Within GGA-PBEsol, GeSi8C3 (space group P3m1) is found to have a density of states within about 0.4 eV of the Fermi level of 0.217 states/eV per atom.